Crystal	Symmetry	Case	Functional	Remark	Result	observed
In2PbGeTe2	Cm	+3% biaxial strain in the (001) plane, other dimensions held	rVV10	-	mean NN distance 2.854 Å; shortest Ge nearest-neighbour distance 2.703 Å; d_max from Ge to its first coordination shell 2.815 Å	-
Fe3Cu4Ga	P4/mmm, #123	on the lattice of Fe3Co4Ga	DFT (r2SCAN)	-	mean NN distance 2.455 Å; average distance from the Cu site to its 14 nearest neighbors 2.624 Å	-
Zr2RuVN4	P3m1, #156	on the lattice of Zr2NbVN4	DFT (r2SCAN)	-	mean NN distance 2.132 Å; average distance from the Ru site to its 6 nearest neighbors 2.240 Å	-
cubic CaF2	-	+3% biaxial strain in the (110) plane, other dimensions held	DFT (r2SCAN)	-	mean NN distance 2.384 Å; shortest Ca nearest-neighbour distance 2.384 Å; d_max from Ca to its first coordination shell 2.422 Å	-
Se	P3_121, #152	-	rev-vdW-DF2	doubtful	mean NN distance 2.424 Å; a 4.188 Å; cell parameter along the c axis 5.112 Å; minimum Se–neighbor distance d_min 2.424 Å	a = 4.36, c = 4.95 Å (gray, 298 K)
ordered Rb0.5Na0.5MgAs	P4mm, #99	on the lattice of KNaMg2As2	DFT (r2SCAN)	-	mean NN distance 2.881 Å; average distance from the Rb site to its 13 nearest neighbors 3.575 Å	-
Al3BP4	P-4m2, #115	on the lattice of Ga3BP4	DFT (r2SCAN)	-	mean NN distance 2.242 Å; average distance from the Al site to its 4 nearest neighbors 2.320 Å	-
CuGeSbTe	R3m, #160	on the lattice of CuGeAsTe	DFT (r2SCAN)	-	mean NN distance 2.474 Å; average distance from the Sb site to its 4 nearest neighbors 2.584 Å	-